DFT results

* tetragonal Ir-Mn compound IrMn (P4/mmm), (001) biaxial strain, ε = +0.5%: HISS density of states within about 0.4 eV of the Fermi level 0.688 states/eV per atom, largest spin moment on one atom 4.064 μB
* tetragonal SnO$_2$ (tin oxide) (I4/m), under +2.25% shear between [100] and [001]: DFT (r2SCAN) mean electron effective mass 0.31 electron masses [experimental value: unstrained SnO2 (P42/mnm): electron mass 0.3 m_e (density-of-states)]
* orthorhombic Ir2 Ni1 Si1 Ti3 Zn2 (Amm2): DFT (r2SCAN) volume 14.2 Å³ per atom
* orthorhombic Ir-Ga compound IrGa (Pnma): DFT-PBEsol elastic Debye temperature 253.0 K